Q: What does r2SCAN+rVV10//rev-vdW-DF2 give for the reaction Cu(P(CH3)3)Cp(g) + 7/20 H2O(g) → Cu(s) + 19/20 CpH(g) + P(CH3)3(g) + 1/10 CO2(g) + 3/20 CO(g) (remark: this method missed its lab check, putting depositions too far uphill)?
A: The ΔE_rxn (electronic) is 0.04 eV, the ΔrG at 200 °C, pi = 1 bar for every gas is -0.55 eV, the ΔrG at 300 °C, pi = 1 bar for every gas is -0.66 eV and the ΔrG at 400 °C, pi = 1 bar for every gas is -0.76 eV.

Task: estimate the PBEsol on r2SCAN+rVV10 geometries result for a slab model of the tetragonal Hf0.5Zr0.5O2 (101) surface (P42/nmc, free-standing, 6 cation layers) (indexed on a 3.6 × 3.6 × 5.2 Å cell, Hf and Zr in alternate planes, bare, doped with 1 Ca for Hf and 1 O vacancy per 45 Å² cell, dopants in the second cation layer) (remark: the same calculation in r2SCAN+rVV10 missed its lab check; the doped film is only metastable; the doped film is only metastable with the dopants in the middle; includes a rearrangement of a face with the dopants in the middle).
Answer: E_seg(Ca) vs. slab center, negative means segregation is favored -0.823 eV per Ca